Calculations on LiMoO2 (space group Fd-3m, no. 227) with r²SCAN+U yield a modulus of rigidity (G) of 35 GPa and an elastic modulus of 95 GPa. Calculations on FePtGa (space group P63/mmc) with r²SCAN yield a modulus of rigidity (G) of 42 GPa and an elastic modulus of 116 GPa. Calculations on Pd3Sn2Se2 (space group R-3m, no. 166) with r²SCAN+rVV10 yield a modulus of rigidity (G) of 22 GPa and an elastic modulus of 61 GPa. With r²SCAN, we obtain for zirconium(IV) oxide (space group P3, no. 143) a modulus of rigidity (G) of 79 GPa and an elastic modulus of 206 GPa. When ZrO2 (monoclinic, P21/c) is measured, the shear modulus is 97 GPa (polycrystal, extrapolated to zero porosity). When ZrO2 (phase not stated) is measured, the Young's modulus is 207 GPa (ceramic). Calculations on MoB2O6 (space group Cm) with r²SCAN yield a modulus of rigidity (G) of 13 GPa and an elastic modulus of 32 GPa. With r²SCAN, we obtain for Ti3FeN (space group Pm-3m) a modulus of rigidity (G) of 111 GPa and an elastic modulus of 276 GPa. With r²SCAN+rVV10, we obtain for C3HBN (space group P-3m1) a modulus of rigidity (G) of 103 GPa and an elastic modulus of 248 GPa. Calculations on PtGaAl (space group F-43m, no. 216) with GGA-PBEsol yield a modulus of rigidity (G) of 32 GPa and an elastic modulus of 89 GPa. With r²SCAN, we obtain for B2 CoAl (space group Pm-3m) a modulus of rigidity (G) of 137 GPa and an elastic modulus of 327 GPa. Measurements on it find a Young's modulus of 300 GPa (B2, 250 K). Calculations on Ba5Ta4O15 (space group P-3m1) with r²SCAN yield a modulus of rigidity (G) of 67 GPa and an elastic modulus of 171 GPa. Calculations on NiPd2Se (space group Cmcm, no. 63) with r²SCAN yield a modulus of rigidity (G) of 31 GPa and an elastic modulus of 86 GPa. With r²SCAN+rVV10, we obtain for In12P10S3 (space group Cc, no. 9) a modulus of rigidity (G) of 26 GPa and an elastic modulus of 67 GPa. Calculations on Fe6InRh5O18 (space group P3) with r²SCAN+U yield a modulus of rigidity (G) of 80 GPa and an elastic modulus of 215 GPa. Calculations on high-temperature tetragonal lanthanum copper oxide with r²SCAN+U yield a modulus of rigidity (G) of 68 GPa and an elastic modulus of 180 GPa. In the lab, La2CuO4 (Cmce) shows a shear modulus of 63 GPa (ceramic, corrected to zero porosity) and a Young's modulus of 161.1 GPa (ceramic, corrected to zero porosity). Calculations on TiBO3 (space group C2/c) with r²SCAN yield a modulus of rigidity (G) of 76 GPa and an elastic modulus of 201 GPa. With r²SCAN, we obtain for Nb3V2Te4 (space group C2/m, no. 12) a modulus of rigidity (G) of 31 GPa and an elastic modulus of 78 GPa. Calculations on TiMnRu2Si2 (space group P-3m1, no. 164) with GGA-PBEsol yield a modulus of rigidity (G) of 119 GPa and an elastic modulus of 309 GPa. Calculations on Sc2Nb3V2Mn8 (space group I-4, no. 82) with r²SCAN yield a modulus of rigidity (G) of 68 GPa and an elastic modulus of 157 GPa. With r²SCAN, we obtain for CuPt-ordered InGaP2 (space group R3m) a modulus of rigidity (G) of 43 GPa and an elastic modulus of 108 GPa. Calculations on tellurium(IV) fluoride (space group P2_12_12_1, no. 19) with r²SCAN+rVV10 yield a modulus of rigidity (G) of 13 GPa and an elastic modulus of 32 GPa. With r²SCAN, we obtain for MoBeB (space group P6_3/mmc, no. 194) a modulus of rigidity (G) of 216 GPa and an elastic modulus of 509 GPa. With r²SCAN, we obtain for zinc aluminum selenide (space group P-42c, no. 112) a modulus of rigidity (G) of 13 GPa and an elastic modulus of 31 GPa. With r²SCAN, we obtain for AgGaAl2 (space group R-3m, no. 166) a modulus of rigidity (G) of 32 GPa and an elastic modulus of 86 GPa. With r²SCAN, we obtain for ScIr2 (space group P6_3/mmc, no. 194) a modulus of rigidity (G) of 82 GPa and an elastic modulus of 221 GPa. Calculations on CrV2O5 (space group Cc, no. 9) with r²SCAN+U yield a modulus of rigidity (G) of 98 GPa and an elastic modulus of 256 GPa. With r²SCAN+U, we obtain for LiZn2CoMn2O8 (space group P4_32_12, no. 96) a modulus of rigidity (G) of 76 GPa and an elastic modulus of 198 GPa. Calculations on Mg2SbI (space group I-42d, no. 122) with r²SCAN+rVV10 yield a modulus of rigidity (G) of 8 GPa and an elastic modulus of 22 GPa. Calculations on MoAl5 (space group P6_322, no. 182) with r²SCAN yield a modulus of rigidity (G) of 106 GPa and an elastic modulus of 251 GPa. With r²SCAN, we obtain for TiNbMn2 (space group Fm-3m) a modulus of rigidity (G) of 77 GPa and an elastic modulus of 204 GPa. Calculations on monoclinic thallium gallium selenide with r²SCAN yield a modulus of rigidity (G) of 10 GPa and an elastic modulus of 26 GPa. With r²SCAN, we obtain for Ti5W (space group Cmmm, no. 65) a modulus of rigidity (G) of 23 GPa and an elastic modulus of 66 GPa. Calculations on Rh2O3(II)-type aluminum(III) oxide with r²SCAN yield a modulus of rigidity (G) of 164 GPa and an elastic modulus of 406 GPa. In experiments on Al2O3 (phase not stated), the Young's modulus is 390 GPa (fiber). In experiments on Al2O3 (α (corundum), R-3c), the shear modulus is 162 GPa (ceramic, 99.9% pure).